First-principles data

- CuMnGaS3 (I-42d), temperature: 300: r²SCAN (remark: without scattering by spins) lattice thermal conductivity in its best direction at 300 K by the Boltzmann equation in r2SCAN 7.74 W/(m K), mean lattice thermal conductivity with one isotope of each element at 300 K by the Boltzmann equation in r2SCAN 7.12 W/(m K), lattice thermal conductivity along a at 300 K by the Boltzmann equation in r2SCAN 7.74 W/(m K), lattice thermal conductivity along b at 300 K by the Boltzmann equation in r2SCAN 7.74 W/(m K), lattice thermal conductivity along c at 300 K by the Boltzmann equation in r2SCAN 5.76 W/(m K)
- ordered Sc$_{3.5}$In$_{1.5}$N (No. 139), temperature: 300, grain: 20: r²SCAN share of the heat-carrying phonons' scattering that is by four-phonon collisions at 300 K by the Boltzmann equation in r2SCAN 5.2 %, free path beyond which half of the heat is carried at 300 K by the Boltzmann equation in r2SCAN 58.6 nm